First-principles data

With r2SCAN+rVV10, we obtain for SiCl₂ on the Si(100)-(2×1):Cl surface, one Cl on every dimer atom (coverage 0.85 per nm², intact) (remark: at best metastable, as a reacted form is lower in r2SCAN+rVV10) a shortest nonbonded Si···Cl distance between adsorbate Si and surface Cl of 3.21 Å and a largest Si-Cl bond length change, adsorbed minus free molecule of 0.012 Å.
With r2SCAN+rVV10, we obtain for SiH₄ on Cl- and NH-terminated β-Si₃N₄(0001) (6.0 and 6.0 per nm², respectively) (coverage 0.67 per nm², intact) a shortest nonbonded Si···Cl distance between adsorbate Si and surface Cl of 3.63 Å and a largest Si-H bond length change, adsorbed minus free molecule of 0.002 Å.